Calculated properties

Compound	System	Theory	Remark	Result
amorphous HfO2 surface with an OH density of 6.7 nm⁻²	(cyclopentadienyl)trimethoxohafnium adsorbed on a full inhibitor layer of acetic acid (bound by AcOH + OH* → C2H3O2* + H2O; 6.7 per nm²), less one molecule per cell,, 1.19 nm² cell	transition-state theory on r²SCAN+rVV10	not checked against measurements; one patch of a glass that a learned potential made; with estimated vibrations	molecular desorption activation energy from the local Arrhenius slope at 250 °C 0.79 eV; log10 of the pre-exponential factor for molecular desorption in s⁻¹ at 250 °C 18.3; log10 of the first-order rate constant for molecular desorption in s⁻¹ at 150 °C 8.9; log10 of the first-order rate constant for molecular desorption in s⁻¹ at 250 °C 10.7; log10 of the first-order rate constant for molecular desorption in s⁻¹ at 350 °C 11.9
pristine (100) surface of TiN	reaction RuCpEt(CO)2 → Ru(C5H5)(CO)2* + Et* (RuCpEt(CO)2 = dicarbonyl(cyclopentadienyl)(ethyl)ruthenium) at a full inhibitor layer of acetylacetone (enol) (bound by Hacac → C5H7O2* + ½ H2; 3.4 per nm²), less one molecule per cell,, 1.78 nm² cell, gas at 10 Pa	transition-state theory on optB88-vdW//r²SCAN+rVV10	not checked against measurements; its electronic state is in doubt; the product can fall back, so it assumes a further step that takes 1 s; with estimated vibrations	log10 of the net turnover frequency in s⁻¹ at 150 °C, neglecting competing reactions -6.4; log10 of the net turnover frequency in s⁻¹ at 250 °C, neglecting competing reactions -5.9; log10 of the net turnover frequency in s⁻¹ at 350 °C, neglecting competing reactions -7.2